Calculated properties

We ran r2SCAN+rVV10 on SrCaMoTe4 (space group P2/m) and found that its calculated energy gap is 0.00 eV.
When W₃N₅ (space group P4/nmm, tetragonal) is calculated with DFT (r2SCAN), the calculated energy gap is 0.00 eV.
When As₂TeSeS (space group Cc, monoclinic) is calculated with optB86b-vdW, the calculated energy gap is 0.73 eV.
We ran r2SCAN+rVV10 on Cs₈Rb₄TiPb₅Sn₃S₄ (space group P1, triclinic) and found that its calculated energy gap is 0.90 eV.